Computed values

The reaction Si-H + HF → Si-F + H2 of one molecule with one Si-H bond in hydrogenated amorphous silicon carbonitride (SiCN:H) with 39% H (modelled as Si36N22C28H54) (at one 1.5 Å bond picked for a low transition state, with the attacked Si bonded to 1 H, 2 N and 1 C, and the leaving H to 1 Si, before the molecule comes) was studied in r²SCAN+rVV10 (remark: the glass is a bond-switching model), where its net Bader charge of the silicon atom under attack equals 2.93 e and its Bader charge on the leaving H atom equals -0.70 e.
The reaction Si-CH3 + HCl → Si-Cl + CH4 of one molecule with one Si-CH3 bond in porous organosilicate glass (SiCOH) with two methyl groups to three Si (modelled as Si27C18O45H54) (at one 1.84 Å bond picked as typical, with the attacked Si bonded to 3 O and 1 C, and the leaving C to 3 H and 1 Si at angles of 111°, 111° and 112° to the bond, before the molecule comes) was studied in r²SCAN+rVV10 (remark: the glass is a bond-switching model), where its net Bader charge of the silicon atom under attack equals 3.17 e and its Bader charge on the leaving C atom equals -0.77 e.